Computed values

| Compound | Space group | Case | Theory | Result |
|---|---|---|---|---|
| PbVO₃ | #123 | - | HSE | DOS within ~0.4 eV of E_F 0.311 states/eV per atom |
| Fe₆C₃N₂ | #166 | at 4 GPa | GGA-PBEsol | DOS within ~0.4 eV of E_F 0.771 states/eV per atom |
| Cu₂WSe₅ | #12 | - | SOGGA11 | DOS within ~0.4 eV of E_F 0.469 states/eV per atom |
| BaNi₂Zn₃ | #63 | [001]–[010] shear strain: +2.25% | r²SCAN | DOS within ~0.4 eV of E_F 0.549 states/eV per atom; ΔE vs. the undeformed cell 1.305 meV/atom; shear stress component 1.045 GPa |